DFT results

Ru<sub>2</sub>PtNiAl<sub>4</sub> [P4/mmm] by r2SCAN+rVV10 => ΔH<sub>f</sub> -0.85 eV/atom
Mo3As2P [R32] by MS0 => ΔH<sub>f</sub> -0.33 eV/atom
ordered Cs<sub>0.375</sub>Na<sub>0.625</sub>Te [Cm] by DFT (PBEsol) => ΔH<sub>f</sub> -0.70 eV/atom
AuAg<sub>2</sub>In [P-3m1] by PET-OMat-S (machine-learned potential) => ΔH<sub>f</sub> 0.00 eV/atom
LaHBr<sub>2</sub> [P6<sub>3</sub>/mmc] by MACE-MPA-0+D3(BJ) (machine-learned potential) => ΔH<sub>f</sub> -1.88 eV/atom
Au2Zn3 [Fdd2] by PET-MAD-S 1.6 (machine-learned potential) => ΔH<sub>f</sub> -0.19 eV/atom
CoNi<sub>2</sub>RuCu<sub>3</sub> [Imm2] by PET-OMat-S (machine-learned potential) => ΔH<sub>f</sub> 0.17 eV/atom
TiSi3O8 [Immm] by DFT (PBEsol) => ΔH<sub>f</sub> -2.84 eV/atom
YAlSi<sub>2</sub> [P-3m1] by TM (remark: doubtful: it includes the strain energy of another functional's geometry) => ΔH<sub>f</sub> -0.52 eV/atom
Ge<sub>4</sub>P<sub>7</sub>N [R3] by DFT (r2SCAN) => ΔH<sub>f</sub> 0.17 eV/atom
Fe3Co2Ni3B4 [Cm] by optPBE-vdW (remark: doubtful: it includes the strain energy of another functional's geometry) => ΔH<sub>f</sub> -0.20 eV/atom
Nb<sub>6</sub>CuP<sub>2</sub> [P-62m] by MACE-MPA-0 (machine-learned potential) => ΔH<sub>f</sub> -0.44 eV/atom
TaW<sub>2</sub>Mo<sub>4</sub> [Cm] by PET-OMAD-S (machine-learned potential) => ΔH<sub>f</sub> -0.06 eV/atom
CaY<sub>2</sub>O<sub>2</sub> [I4/mmm] by MS-PBEl (remark: doubtful: it includes the strain energy of another functional's geometry) => ΔH<sub>f</sub> -2.35 eV/atom
ZnCd3Sn4As6Sb2 [P1] by DFT (PBEsol) => ΔH<sub>f</sub> -0.06 eV/atom
K<sub>2</sub>LiScCl<sub>6</sub> [I4/m] by MACE-MPA-0+D3(BJ) (machine-learned potential) => ΔH<sub>f</sub> -2.27 eV/atom
NiGe4 [P4/nbm] by DFT (LDA) (remark: doubtful: it includes the strain energy of another functional's geometry) => ΔH<sub>f</sub> -0.06 eV/atom
CdZn<sub>2</sub>S<sub>2</sub>Te [Imm2] by hybrid DFT (HSE06) (remark: doubtful: it includes the strain energy of another functional's geometry) => ΔH<sub>f</sub> -0.76 eV/atom
ordered CuAl<sub>0.75</sub>Ga<sub>0.25</sub>Se<sub>0.5</sub>Te<sub>1.5</sub> [P1] by PBEsol+D3(BJ) (remark: doubtful: it includes the strain energy of another functional's geometry) => ΔH<sub>f</sub> -0.22 eV/atom
Cs<sub>2</sub>RbAg<sub>3</sub>As<sub>2</sub> [R-3m] by DFT (LDA) => ΔH<sub>f</sub> -0.33 eV/atom
VRu3 [Pm-3m] by DFT (PBEsol) => ΔH<sub>f</sub> -0.07 eV/atom
Pb<sub>4</sub>SnS<sub>5</sub> [I4/m] by r2SCAN+rVV10 => ΔH<sub>f</sub> -0.68 eV/atom
La<sub>3</sub>PdGa<sub>3</sub>Ge<sub>2</sub> [P-62m] by AM05 (remark: doubtful: it includes the strain energy of another functional's geometry) => ΔH<sub>f</sub> -0.78 eV/atom
antiperovskite Ca3SnO [Pm-3m] by DFT (PBEsol) => ΔH<sub>f</sub> -1.71 eV/atom